DFT results

the gas-phase reaction AsCl → As + Cl was studied in PBE0-D3(BJ), where its As-Cl distance to the leaving ligand in the reactant equals 2.145 Å, its total Wiberg-Mayer bond order to the leaving ligand equals 1.14, its relaxed force constant of the bond that breaks equals 260 N/m, its Bader charge on the leaving ligand in the reactant equals -0.47 e and its electronic dissociation energy to unrelaxed fragments equals 318 kJ/mol.